Computed values

formula; symmetry; case; method; remark; result
AuAl intermetallic; P21/m; antisite mixing between the sublattices, long-range order parameter 0.76, where 1 is ordered and 0 random, atoms at rest, averaged over directions; PBEsol + Kubo-Greenwood; "not checked against measurements; the perfect host distorts too; a cell changed shape, which a film might not allow"; electrical resistivity in the T → 0 limit 54.1 micro-ohm cm
amorphous SiO2 surface bearing 4.1 OH groups per nm²; -; inhibitor layer of imidazole (bound by imidazole → imidazole*), 1.45 nm² cell; r2SCAN+rVV10; "this method missed its lab check on layers' densities and losses; one patch of a glass that a learned potential made; the slab has a lower form; this layer may not form"; maximum coverage before sites run out or added molecules gain over 0.5 eV less than the first 4.8 molecules per nm²
pair of neutral Sc and Re atoms in vacuum; -; lowest electronic state found, relative to the separate atoms; scalar-relativistic PBE0; "not checked against measurements; lacks spin-orbit coupling, which matters here"; "pair interaction energy at an interatomic distance of 1.6 Å 3.523 eV; pair interaction energy at an interatomic distance of 1.8 Å -0.303 eV; pair interaction energy at an interatomic distance of 2 Å -1.806 eV"
TiF4(ads) on TiSi2(021) (C49 structure, Si termination, a < c < b); -; -; r2SCAN+rVV10//rev-vdW-DF2; the same calculation in rev-vdW-DF2 missed its lab check; "adsorption energy E_ads (negative = bound) -0.36 eV; reaction energy of formation from solid titanium, gaseous HF and gaseous H2 -6.31 eV"
AlN(0001) fully covered by NH2 and NH3 in a 3:1 ratio, one per top Al site; -; reaction N-H* + MoCl5 → N-MoCl4* + HCl, 1.00 nm² cell; r2SCAN+rVV10; "this method missed its lab check on barriers; a lower path may exist; a proton moves first, over the path's highest saddle; includes a surface proton's move; other bonds change too; the polar slab has an unscreened field"; activation barrier relative to the adsorbed state 0.69 eV
hexafluorobutadiene adsorbed on bare monoclinic ZrO2(-111); -; coverage 0.75 per nm², reacted: split into C4F4 (on O and Zr) and 2 × F (on Zr), 2 C-F bonds opened; rev-vdW-DF2//r2SCAN+rVV10; "not checked against measurements; other products may be lower"; reactive adsorption energy relative to the gas-phase molecule (negative = exothermic) -3.47 eV
gas-phase dissociative ionization e⁻ + InMe(iBu) → In(iBu) + CH3⁺ + 2 e⁻; -; -; r2SCAN-D4//ωB97X-D3(BJ); not checked against measurements; thermochemical reaction threshold ΔE(0 K) 11.28 eV
pristine W(110); -; "reaction HfCp(NMe2)3 → C11H22HfN3* + H* (by C-H scission; HfCp(NMe2)3 = (cyclopentadienyl)tris(dimethylamido)hafnium) at a full inhibitor layer of ethanol (bound by EtOH → C2H5O* + ½ H2; 6.7 per nm²), 1.48 nm² cell"; r2SCAN+rVV10; an unconfirmed saddle; "QTAIM charge of the reacting W atom at the transition state 0.15 e; QTAIM charge of the reacting C atom at the transition state 0.52 e; QTAIM charge of the reacting H atom at the transition state -0.31 e"
a 4-atom Ru cluster on Cu(100); -; unreacted with the surface; r2SCAN+rVV10; "this method missed its lab check; its magnetic state differs between methods"; energy of the heaped or upright form less the flat-lying form 2.62 eV
polar orthorhombic (Pca21) HfO2 with Sm on 12.5% of the cation sites and compensating vacancies on 3.12% of the O sites; -; stress-free, one quasi-random Hf28Sm4O62 cell, single domain, axis 1 the long one and 3 along the polarization as counted from fluorite; LDA; not checked against measurements; "piezoelectric coefficient d33 -2.1 pm/V; piezoelectric coefficient d31 2.5 pm/V; piezoelectric coefficient d32 -2.8 pm/V; piezoelectric coefficient d15 5.4 pm/V; piezoelectric coefficient d24 10.3 pm/V; d33,f (clamped film, along c) -2.35 pm/V"
amorphous InGaZnO4 (cooled at 3 K/ps); -; "O atom (neighbours Zn at 2.04 Å (which has 4 O), Zn at 2.07 Å (5 O), In at 2.13 Å (5 O), In at 2.13 Å (6 O); 2.55 Å from the defect) at interstitial H (charge 0; as H on metal; nearest metals Zn at 1.7 Å, In at 2.4 Å, Ga at 2.5 Å, Ga at 2.6 Å and In at 3.0 Å)"; LAK on r2SCAN geometries; "a learned potential made the glass; this form is never the stable one in HSE06"; "integrated s spin density within the atom's PAW sphere 0.002 electrons; on-site p spin magnetisation within the PAW radius 0.047 electrons"
monoclinic HfO2; P21/c; interstitial O, in its lowest form at each charge; r²SCAN; not checked against measurements; "min eig(P_ij), elastic dipole tensor, q = -2, E_F − E_VBM = 0 (positive for expansion) 0.8 eV; elastic dipole tensor, middle principal component, q = -2, E_F at VBM, positive if the defect expands the lattice 1.4 eV; highest elastic dipole principal value for the defect with charge -2, Fermi level at the top of the valence band (expansion positive) 12.2 eV"
Y-doped m-ZrO2 (P21/c), 6.25 cat% Y, with 1.56% compensating O vacancies; -; clamped to the polar phase's (001) plane at +1% biaxial strain, in its own lowest orientation, one quasi-random Zr30Y2O63 cell; r²SCAN; not checked against measurements; "shortest lattice parameter of the pseudocubic cell 5.138 Å; intermediate-length cell edge in the pseudocubic setting 5.302 Å; max(a_pc, b_pc, c_pc) 5.349 Å"
gas-phase reaction Ir(EtCp)(chd) → Ir(CH3)(chd) + cyclo[C(CH2)CHCHCHCH]; -; chd: 1,3-cyclohexadiene; RPBE//PBE0-D3(BJ); not checked against measurements; Δ_rH(298 K) 236.2 kJ/mol
(111) surface of TiN with a full oxygen overlayer where the next nitrogen layer would lie and hydrogen on every third oxygen atom; -; "surface Ti atom (bonded to 3 O, and to 2 F of the adsorbate; 1.0 Å above the adsorbate-free surface's top heavy atom) beside reacted F2 (split into 2 × F (on Ti)), coverage 1.08 per nm²"; RPBE ΔSCF on r2SCAN+rVV10 geometries; "its lab check passed, but had no case like this; an idealized termination; its calibration, in a metal, may not carry over; other products may be lower"; Fermi-referenced Ti 2p3/2 XPS binding energy calibrated to a single measured peak 456.36 eV
Ge(100)(2×1) with two H atoms per dimer (one on each Ge); -; etch step (*Ge)2(*GeH)GeH + H2O(g) + H2O(g) → (*Ge)2GeH(OH) + *GeH2 + H2O(g) (H2O breaking the Ge-Ge dimer bond, with a second H2O as the proton's relay), 1.28 nm² cell; HSE06-D3(BJ)//r2SCAN+rVV10; its k-points omit Γ, so the gap may be too wide; "calculated E_gap (thin slab, incl. surface states, before reaction) 1.74 eV; energy of the highest occupied state of the initial slab, referenced to vacuum -5.11 eV; lowest unoccupied level of the slab relative to the vacuum level before reaction -3.37 eV; calculated E_LUMO − E_HOMO of the reacted thin slab (surface states counted, any gas product removed) 1.85 eV; highest occupied orbital energy ε_HOMO of the slab relative to E_vac (post-step, any volatile product removed) -4.99 eV; bottom of the slab's unoccupied states relative to vacuum at the end of the step, with any evolved gas removed -3.14 eV"
silicon (Si); -; oxygen interstitial next to a vacancy (O(i)–Va(Si)), charge -1, spin 1/2, about C2v symmetry, nucleus: Si with 4 Si at 2.36 to 2.38 Å, 2.38 Å from the atom with the most spin, mean of 2 alike; HSE; "rough, as it's sensitive to the k-mesh; the isotropic part lacks core polarization"; "²⁹Si a_iso -27.2 MHz; anisotropic HF interaction constant b for ²⁹Si (defined by A∥ = a + 2b) -4.30 MHz"
4-atom aluminum nucleus on the clean GaAs(110) surface; -; lowest form found, unreacted with the surface; HSE06+D3(BJ)//r2SCAN+rVV10; "the same calculation in r2SCAN+rVV10 missed its lab check; the flat form isn't level"; "cluster binding energy per atom vs. separated adatoms on the surface (positive = bound) 0.71 eV; average energy per atom needed to remove all atoms of the cluster from the surface to vacuum as free atoms 3.01 eV; ΔE of fission into supported clusters of size 2 and 2 1.58 eV"
gaseous Mo(OtBu)5; -; -; PBE0-D3(BJ); -; "minimum Mo-O distance from the central atom to a ligand 1.817 Å; maximum Mo-O distance between the central atom and its ligands 1.931 Å; intrinsic atomic orbital (IAO) charge of the central Mo atom 1.75 e; Bader charge of the central Mo atom 2.62 e"
otherwise bare Si(001)-2×1 with one C atom in the nearest like top site that isn't bonded to the site; -; reaction H* + H* → H2(g) (recombinative desorption) at the two atoms of one dimer (Si-H and Si-H), 2.36 nm² cell; r2SCAN+rVV10; -; "ΔZPE‡ -0.10 eV; ZPE contribution to the reaction energy, taken to the separated products -0.16 eV"
gaseous Rh(MeCp)(cod)⁺; -; doublet, cation of: (1,5-cyclooctadiene)(methylcyclopentadienyl)rhodium; ωB97X-D3(BJ); -; "Rh Hirshfeld charge 0.42 e; Hirshfeld charge q(MeCp) 0.25 e; Hirshfeld charge on the 1,5-cyclooctadiene ligand 0.33 e; Hirshfeld spin population ρ_spin(Rh) 0.53; Hirshfeld-partitioned spin population of the methylcyclopentadienide ligand 0.30; Hirshfeld spin population on the 1,5-cyclooctadiene ligand 0.17"
gaseous Fe(CO)4(OH2); -; name: aquatetracarbonyliron; binary-encounter-Bethe (BEB) theory on Hartree-Fock orbitals with an ωB97M-V threshold; "not checked against measurements; its ionization threshold is unsure; Hartree-Fock's electronic state may differ from DFT's"; "σ_ion (total, electron impact, 50 eV) 12.8 Å²; σ_ion (total, electron impact, 70 eV) 14.7 Å²; σ_ion (total, electron impact, 100 eV) 15.5 Å²; σ_ion (total, electron impact, 200 eV) 13.8 Å²; σ_ion (total, electron impact, 500 eV) 8.96 Å²; σ_ion (total, electron impact, 1000 eV) 5.67 Å²"
amorphous In2O3; -; In atom (bonded to 6 O at 2.10 to 2.27 Å), defect-free, quenched sample 2; r²SCAN; "such values missed their lab check, which had only other elements; a learned potential made the glass; the sign means little, as η is near 1"; "¹¹⁵In nuclear quadrupole coupling constant (C_Q) -127 MHz; electric field gradient asymmetry parameter 0.92"
Rh_3 on α-Al2O3(0001) with 15.3 μ-OH per nm² (hydroxylated surface); -; lowest form found, unreacted with the surface; GGA-PBEsol; "the same calculation in r2SCAN+rVV10 missed its lab check; a cluster changed between flat and heaped in this method; the flat form isn't level"; "cluster binding energy per atom vs. separated adatoms on the surface (positive = bound) 1.67 eV; ΔE for detaching one adatom to infinite separation on the surface 2.93 eV; E/atom above the bulk metal 3.46 eV; average energy per atom needed to remove all atoms of the cluster from the surface to vacuum as free atoms 3.21 eV"
H-terminated Si0.5Ge0.5(100)-(2×1) with one H per dimer atom; -; etch step (*Ge)2(*GeH)SiH + H2O(g) → (*Ge)(*GeH)SiH(OH) + *GeH (H2O breaking the Si-Ge back bond), at the Si that starts bonded to H at 1.49, Ge at 2.38, Ge at 2.39 and Ge at 2.45 Å, whose 2.39 Å bond breaks, 1.22 nm² cell; HSE06-D3(BJ)//r2SCAN+rVV10 with a ωB97M-V cluster correction; "not checked against measurements; one random arrangement of the alloy"; "ΔE_ads prior to reaction (< 0 when bound) -0.24 eV; energy of reaction (infinitely separated reactants to product) -0.05 eV"
gas-phase protolytic ligand exchange between TiF4 and (CH3)3CNH2 forming Ti((CH3)3CNH)F3 and HF; -; -; transition-state theory with Eckart tunneling on ωB97M-V//ωB97X-D3(BJ); this method missed its lab check on rates; "log₁₀ reaction probability per collision (100 °C, high-pressure limit) -14.1; log₁₀ reaction probability per collision (200 °C, high-pressure limit) -12.2; log₁₀ reaction probability per collision (300 °C, high-pressure limit) -11.0; log₁₀ reaction probability per collision (400 °C, high-pressure limit) -10.1"
gaseous ZrF2Cl⁻; -; singlet, anion of: chlorodifluorozirconium; PBE0-D3(BJ)//ωB97X-D3(BJ); -; singlet–triplet electronic energy gap (E_T − E_S) 0.22 eV
gaseous SiHFCl2; -; name: dichlorofluorosilane; ωB97X-D3(BJ); -; fluorine–silicon–hydrogen angle 109 deg
NiAs-type CuSn; -; r2SCAN structure; HSE06 + Boltzmann transport with a constant mean free path; the same calculation in r2SCAN missed its lab check; "ordinary Hall effect (OHE) coefficient in a weak a-axis magnetic field at 295 K (negative for electrons) -0.415 ×10⁻¹⁰ m³/C; normal Hall coefficient at 295 K in a weak magnetic field parallel to c (negative for n-type conduction) -0.921 ×10⁻¹⁰ m³/C; low-field ordinary Hall constant at 295 K, averaged over field directions (positive if hole-like) -0.584 ×10⁻¹⁰ m³/C"
reaction MoO2(acac)2* → MoO(acac)2* + O* on Mo(110) precovered with 3.4 C2H5 per nm²; -; 1.75 nm² cell, acac: acetylacetonate; RPBE//rev-vdW-DF2; it binds differently on the clean surface; ΔΔE_TS (covered − clean, each vs. gas phase) 2.02 eV
amorphous WO3 with 4.1 × 10¹⁴ OH/cm² (model of W native oxide); -; reaction Ru(cymene)(chd) → Ru(cymene)* + chd (Ru(cymene)(chd) = (1,3-cyclohexadiene)(p-cymene)ruthenium), 1.46 nm² cell; rev-vdW-DF2//r2SCAN+rVV10; "r2SCAN+rVV10 missed its lab check on barriers; a lower path may exist; from a constrained structure, not a true saddle; one patch of a glass that a learned potential made"; energy of the transition state with respect to the separated reactants 0.90 eV
beta-gallium oxide; -; hydrogen interstitial next to nitrogen on the oxygen site (H(i)–N(O)), charge +1, spin 1/2, on the O site with 3 Ga at a mean 1.87 Å, about C1 symmetry, nucleus: O with 3 Ga at 1.84 to 1.96 Å, 2.68 Å from the atom with the most spin; HSE; this charge is never the stable one; "¹⁷O HFC principal value A_ii (lowest in magnitude) -11.4 MHz; ¹⁷O principal hyperfine coupling constant (middle by magnitude) -11.5 MHz; largest-magnitude principal value of the ¹⁷O hyperfine tensor -38.7 MHz; core correction A_1c to the ¹⁷O Fermi-contact hyperfine coupling 7.37 MHz"